cubic NiSn [P213]; PBEsol; D(E) averaged from about 0.2 eV below to about 0.2 eV above E_F: 0.434 states/eV per atom
trigonal S2Se4Ti3 [P3m1], -0.5% biaxial strain parallel to (0001); r2SCAN+D3(BJ); relative change in the (0001) interplanar spacing: 0.291 %
In3Al2AsSb4 [R3m]; PBEsol; V/N: 31.0 Å³ per atom
Zn6S3Se2Te [P3m1], +1.5% biaxial strain in the (0001) plane; Stillinger-Weber (force field); frequency of the lowest Γ-point optical mode (negative values denote imaginary frequencies): 39.26 cm⁻¹
cubic AgNi4Zr [F-43m], +1.2% biaxial strain parallel to (001); PBEsol+DMFT; largest lasting magnetic moment of any d shell in the paramagnetic regime: 0.111 μ_B; largest instantaneous d-shell moment m_inst: 1.016 μ_B; quasiparticle mass renormalization: 1.578
layered hexagonal MgMoN2; PBEsol; static dielectric constant ε_0: 15.5
tetragonal Al2InN3 [I-4m2], uniaxial [110] strain of -1.5%; r2SCAN; V/N: 11.9 Å³ per atom
monoclinic CdHg2MgTe4 [Pm]; PET-MAD-S 1.6 (machine-learned potential); V/N: 35.0 Å³ per atom
Nb4ZnSnC2 [P-6m2]; HSE06; calculated electronic band gap: 0.00 eV
InAl3As3Sb [P3m1]; BEEF-vdW; V/N: 26.9 Å³ per atom
monoclinic Cd2Cs2SnTe4 [C2/m]; r2SCAN+SOC; calculated electronic band gap: 1.08 eV
cubic MoNi2 [Fd-3m]; HSEsol (remark: doubtful: a missing or small moment may come from starting with too little spin, or none); V/N: 11.5 Å³ per atom
tetragonal PdSi [P4/nmm]; LDA (remark: without LO-TO splitting); highest Γ-point phonon frequency: 364 cm⁻¹
orthorhombic AgSbSn [Pmc21]; HSE06; D(E) averaged from about 0.4 eV below to about 0.4 eV above E_F: 0.343 states/eV per atom
monoclinic La2O2Sr2Te3 [C2/m]; r2SCAN; reciprocal of the direction-averaged inverse hole effective mass: 0.431 mₑ
tetragonal HfO8Si2Ti [I-4m2]; r2SCAN; calculated electronic band gap: 2.99 eV
orthorhombic SeTeZr2 [Imma]; optB88-vdW; V/N: 24.9 Å³ per atom
orthorhombic CdCsCuTe2 [Cmme]; PET-OMat-S (machine-learned potential); V/N: 37.2 Å³ per atom
orthorhombic SSe2TeZn4 [Amm2]; r2SCAN; E_f: -0.77 eV atom⁻¹
hexagonal Au2MgY [P63/mmc]; HSE06 (remark: doubtful: it includes the strain energy of another functional's geometry); E_f: -0.80 eV atom⁻¹
monoclinic HfS4Sn [P2/m]; rVV10; V/N: 23.3 Å³ per atom
orthorhombic H4PdSr [Immm], under +1.5% shear between [001] and [100]; evGW0@PBEsol; calculated electronic band gap: 2.92 eV
triclinic Au2BaSeSiTe3 [P1], uniaxial [100] strain of +1.6%; HSE06; frequency of the lowest Γ-point optical mode (negative values denote imaginary frequencies): 21.77 cm⁻¹
BaPt4Cd [F-43m], -1% biaxial strain in the (001) plane; r2SCAN (remark: without LO-TO splitting); highest Γ-point phonon frequency: 201 cm⁻¹